First-principles data

the Co-Pd compound CoPd$_{4}$ in I4/m (alternating spin-up and spin-down (110) planes) was studied in PBEsol, where its density of states within about 0.4 eV of the Fermi level equals 1.572 states/eV per atom, its largest spin moment on one atom equals 2.072 μB and its energy relative to the ferromagnetic start equals 140.2 meV per Co atom. C$_{18}$H$_{10}$F$_{2}$N$_{2}$Se$_{4}$ in P-1 was studied in r2SCAN+D3(BJ), where its density of states within about 0.4 eV of the Fermi level equals 0.091 states/eV per atom. the Ti-Pt-Ni-Al compound Ti$_{4}$PtNiAl$_{6}$ in Imm2 (+1% biaxial strain in (001), no Poisson relaxation) was studied in r²SCAN, where its density of states within about 0.4 eV of the Fermi level equals 0.672 states/eV per atom, its energy relative to the unstrained cell equals 2.982 meV/atom and its mean in-plane stress, positive in tension equals 3.027 GPa. Within r2SCAN+D3(BJ), Sc3TeS2 in P-3m1 (at 1 GPa) is found to have a density of states within about 0.4 eV of the Fermi level of 0.559 states/eV per atom. Within r²SCAN, SbAl$_{4}$BAs$_{6}$ in P3m1 is found to have a density of states within about 0.4 eV of the Fermi level of 0.320 states/eV per atom. Within SOGGA, Cu$_{2}$Mn$_{2}$TeO$_{6}$ in C2/m (remark: not the ground state) is found to have a density of states within about 0.4 eV of the Fermi level of 0.176 states/eV per atom, a spin polarisation near the Fermi level of 95.15 % and a largest spin moment on one atom of 3.602 μB. the Ru-Ni-Cu-Al compound Ru$_{2}$NiCuAl$_{2}$ in P4mm (P = 20 GPa) was studied in r²SCAN, where its density of states within about 0.4 eV of the Fermi level equals 0.747 states/eV per atom. Ba$_{3}$Ta$_{2}$CrO$_{9}$ (barium tantalum chromium oxide) in P-3m1 (uniaxial strain ∥ [0001]: +2%) was studied in r²SCAN, where its density of states within about 0.4 eV of the Fermi level equals 0.152 states/eV per atom, its largest spin moment on one atom equals 2.322 μB, its energy relative to the unstrained cell equals 4.249 meV/atom and its uniaxial stress, positive in tension equals 5.094 GPa.